When amorphous Ti63Si24La13 oxide is calculated with r2SCAN with HSE06's shift (remark: a learned potential made the glass), the computed band gap energy by the Tauc method is 4.25 eV and the n (λ = 633 nm) is 2.110.